Compound & Space group & Case & Method & Remark & Most negative stable charge state [e] \\
\hline
corundum (alumina) & - & complex formed by a lanthanum-for-aluminum substitution and a silicon-for-aluminum substitution & HSE & some electrons of La_Al–Si_Al(-3) may be the host's own; shallow levels aren't counted & -3 \\
IGZO (InGaZnO$_{4}$) & P2/m, #10 & complex formed by an aluminum-for-zinc substitution and a missing zinc atom, ordered alloy structure & HSE & shallow levels aren't counted & -1 \\
monoclinic zirconia & P2$_{1}$/c, #14 & calcium-for-zirconium substitution & HSE & shallow levels aren't counted & -2 \\
diamond cubic Si & Fd-3m & Al on Si's site next to interstitial C & HSE & Al_Si–C_i can rearrange into a lower defect; shallow levels aren't counted & -1 \\